Computed values

formula & case & theory & remark & result \\
\hline
oxygen vacancy in 2:3:1 amorphous In-Ga-Zn oxide (In:Ga:Zn cation ratio) & 174-atom model no. 4 & DD-PBE0 + transition-state theory with r²SCAN prefactors & a learned potential made the glass; not checked against measurements; corrected for the glass's own relaxation & Ea(D) of the defect (q = +2, 100–400 °C) 1.28 eV; log10 of the diffusion pre-exponential factor D0 in cm²/s, charge state +2, 100 to 400 °C -0.7 \\
interstitial H in amorphous In-Hf-Zn-O with an In:Hf:Zn atomic ratio of 3:1:2 & 145-atom model no. 6 & HSE06 (relaxed in HSE06) + transition-state theory with r²SCAN prefactors & a learned potential made the glass; the activation energy is too high, to judge by measurements on In-Ga-Zn oxides; corrected for the glass's own relaxation & Ea(D) of the defect (q = +1, 100–400 °C) 1.67 eV; log10 of the diffusion pre-exponential factor D0 in cm²/s, charge state +1, 100 to 400 °C -0.8 \\
interstitial H in amorphous In-Hf oxide (In:Hf = 5:1) & 155-atom sample no. 3 & HSE06 + transition-state theory with r²SCAN prefactors & a learned potential made the glass; the activation energy is too high, to judge by measurements on In-Ga-Zn oxides & Ea(D) of the defect (q = +1, 100–400 °C) 1.15 eV; log10 of the diffusion pre-exponential factor D0 in cm²/s, charge state +1, 100 to 400 °C -1.4 \\
H interstitial in amorphous In-Mg-O (In:Mg = 5:1) & 145-atom model no. 2 & HSE06 + transition-state theory with r²SCAN prefactors & a learned potential made the glass; the activation energy is too high, to judge by measurements on In-Ga-Zn oxides & Ea(D) of the defect (q = +1, 100–400 °C) 1.48 eV; log10 of the diffusion pre-exponential factor D0 in cm²/s, charge state +1, 100 to 400 °C -0.9 \\
H_i defect in amorphous In-Ga-Sn-Zn oxide (In:Ga:Sn:Zn = 2:1:1:2) & 145-atom model no. 2 & HISS + transition-state theory with r²SCAN prefactors & a learned potential made the glass; the activation energy is too high, to judge by measurements on In-Ga-Zn oxides & Ea(D) of the defect (q = +1, 100–400 °C) 1.31 eV; log10 of the diffusion pre-exponential factor D0 in cm²/s, charge state +1, 100 to 400 °C -1.3 \\
interstitial H in amorphous In-Al-Zn-O with an In:Al:Zn atomic ratio of 3:1:2 & 154-atom model no. 6 & DD-PBE0 + transition-state theory with r²SCAN prefactors & a learned potential made the glass; the activation energy is too high, to judge by measurements on In-Ga-Zn oxides & Ea(D) of the defect (q = +1, 100–400 °C) 0.98 eV; log10 of the diffusion pre-exponential factor D0 in cm²/s, charge state +1, 100 to 400 °C -2.1 \\
interstitial H in amorphous In-Sn oxide (In:Sn = 5:1) & 155-atom sample no. 5 & HSE06 + transition-state theory with r²SCAN prefactors & a learned potential made the glass; the activation energy is too high, to judge by measurements on In-Ga-Zn oxides & Ea(D) of the defect (q = +1, 100–400 °C) 1.21 eV; log10 of the diffusion pre-exponential factor D0 in cm²/s, charge state +1, 100 to 400 °C -2.2 \\
a-SnO₂ with interstitial H & sample average & HSE06 + transition-state theory with r²SCAN prefactors & a learned potential made the glass; the activation energy is too high, to judge by measurements on In-Ga-Zn oxides & Ea(D) of the defect (q = +1, 100–400 °C) 1.26 eV \\